Computed values

chalcopyrite AgAlSe2 (#122) was studied in r2SCAN meta-GGA, where its high-frequency dielectric constant ε∞ (r2SCAN) equals 6.09.

AgC6F5 (#63) was studied in r2SCAN meta-GGA, where its high-frequency dielectric constant ε∞ (r2SCAN) equals 3.04.